Computed values

trigonal Ta2ZrC3 [P-3m1] / DFT-r2SCAN / enthalpy of formation -0.8 eV/atom
monoclinic Sn2Zn7Mg2TeO16 [C2] / DFT-HSE06 / enthalpy of formation -1.7 eV/atom
CsPt6Te2 [Fmmm] / r2SCAN+rVV10 (remark: with most of the surface rearranged) / weighted surface energy of the Wulff shape 0.72 J/m² / fraction of the Wulff shape covered by the predominant {hkl} family 48 % / equilibrium crystal shape (ECS) flatness 2.46 / degree of elongation of the equilibrium particle shape 1.08 / sphericity of the Wulff shape 0.80 / formation energy of a 5 nm nanoparticle -0.122 eV/atom
tetragonal RuMg2Ca3O3 [P4/mmm] / r2SCAN+rVV10 / mean atomic volume 15 Å³/atom